Q: What does r²SCAN+U give for NiFeO(PO₄) (space group Pnma)?
A: The principal EFG component V_zz at the P site is -1.04 ×10²¹ V/m² and the η of the EFG at P is 0.31.

Task: estimate the r²SCAN+rVV10 result for Ba₂GaSbS₅ (space group Pnma).
Answer: principal EFG component V_zz at the Ba site 2.15 ×10²¹ V/m², η of the EFG at Ba 0.99, Ba NQCC (absolute value) 12.3 MHz, highest nuclear quadrupole resonance frequency of barium 7.05 MHz, principal EFG component V_zz at the Ga site 4.93 ×10²¹ V/m² and η of the EFG at Ga 0.93

Q: What does r2SCAN give for LiErF4 (space group I41/a)?
A: The principal EFG component V_zz at the Li site is 0.117 ×10²¹ V/m², the η of the EFG at Li is 0.00, the Li NQCC (absolute value) is 0.113 MHz, the highest nuclear quadrupole resonance frequency of lithium is 0.056 MHz, the principal EFG component V_zz at the F site is -3.22 ×10²¹ V/m² and the η of the EFG at F is 0.46.

Q: What does r2SCAN give for Ba₂GaRuO₆ (space group Fm3̄m)?
A: The principal EFG component V_zz at the O site is 10.9 ×10²¹ V/m², the η of the EFG at O is 0.01, the O NQCC (absolute value) is 6.72 MHz and the highest nuclear quadrupole resonance frequency of oxygen is 2.02 MHz.

Q: What does r2SCAN give for YMg4In2 (space group P42/mnm)?
A: The principal EFG component V_zz at the In site is 7.43 ×10²¹ V/m², the η of the EFG at In is 0.61, the In NQCC (absolute value) is 139 MHz and the highest nuclear quadrupole resonance frequency of indium is 22.4 MHz.

Q: What does r²SCAN+rVV10 give for La₆Ge₂AsS₃ (space group C2/m)?
A: The principal EFG component V_zz at the Ge site is 0.81 ×10²¹ V/m², the η of the EFG at Ge is 0.31, the Ge NQCC (absolute value) is 3.82 MHz, the highest nuclear quadrupole resonance frequency of germanium is 0.632 MHz, the principal EFG component V_zz at the As site is 1.86 ×10²¹ V/m² and the η of the EFG at As is 0.52.

Task: estimate the r2SCAN result for Sr2Pt3Ge (space group R-3m).
Answer: principal EFG component V_zz at the Sr site 0.51 ×10²¹ V/m², η of the EFG at Sr 0.00, Sr NQCC (absolute value) 3.77 MHz, highest nuclear quadrupole resonance frequency of strontium 0.628 MHz, principal EFG component V_zz at the Ge site 3.93 ×10²¹ V/m² and η of the EFG at Ge 0.00

Q: What does r²SCAN+U give for NiV₂O₆ (space group Amm2)?
A: The principal EFG component V_zz at the Ni site is 5.21 ×10²¹ V/m², the η of the EFG at Ni is 0.08, the Ni NQCC (absolute value) is 20.4 MHz and the highest nuclear quadrupole resonance frequency of nickel is 10.2 MHz.

Task: estimate the r²SCAN+rVV10 result for Rb₆US₆ (space group R3̄).
Answer: principal EFG component V_zz at the Rb site 4.54 ×10²¹ V/m², η of the EFG at Rb 0.85, Rb NQCC (absolute value) 14.7 MHz, highest nuclear quadrupole resonance frequency of rubidium 8.16 MHz, principal EFG component V_zz at the U site 5.78 ×10²¹ V/m² and η of the EFG at U 0.00

Task: estimate the r²SCAN+U result for melilite-type Ba₂CoSi₂O₇.
Answer: principal EFG component V_zz at the Ba site 7.24 ×10²¹ V/m², η of the EFG at Ba 0.95, Ba NQCC (absolute value) 41.3 MHz, highest nuclear quadrupole resonance frequency of barium 23.6 MHz, principal EFG component V_zz at the Co site 7.26 ×10²¹ V/m² and η of the EFG at Co 0.00

Q: What does r2SCAN give for Ti₈CoNi₃ (space group P4/mmm)?
A: The principal EFG component V_zz at the Co site is -1.39 ×10²¹ V/m², the η of the EFG at Co is 0.00, the Co NQCC (absolute value) is 14.1 MHz and the highest nuclear quadrupole resonance frequency of cobalt is 3.03 MHz.

Q: What does r²SCAN+U+rVV10 give for Ni₂Ge(BO₃)₂ (space group R3̄)?
A: The principal EFG component V_zz at the O site is -6.12 ×10²¹ V/m², the η of the EFG at O is 0.87, the O NQCC (absolute value) is 3.79 MHz and the highest nuclear quadrupole resonance frequency of oxygen is 1.02 MHz.

Q: What does r²SCAN+rVV10 give for Na₂TlHgCl₆ (space group R3)?
A: The principal EFG component V_zz at the Tl site is 2.07 ×10²¹ V/m² and the η of the EFG at Tl is 0.01.

Q: What does r²SCAN+rVV10 give for Rb₂OsO₂Cl₄ (space group I4/mmm)?
A: The principal EFG component V_zz at the Rb site is -1.80 ×10²¹ V/m², the η of the EFG at Rb is 0.00, the Rb NQCC (absolute value) is 5.80 MHz, the highest nuclear quadrupole resonance frequency of rubidium is 2.90 MHz, the principal EFG component V_zz at the O site is -9.11 ×10²¹ V/m² and the η of the EFG at O is 0.00.

Task: estimate the r2SCAN result for Ba₆NiPd₂Au (space group R3).
Answer: principal EFG component V_zz at the Ni site -0.33 ×10²¹ V/m², η of the EFG at Ni 0.00, Ni NQCC (absolute value) 1.28 MHz and highest nuclear quadrupole resonance frequency of nickel 0.638 MHz

Task: estimate the r²SCAN+rVV10 result for Y₅As₄Te (space group Immm).
Answer: principal EFG component V_zz at the Te site -6.30 ×10²¹ V/m² and η of the EFG at Te 0.23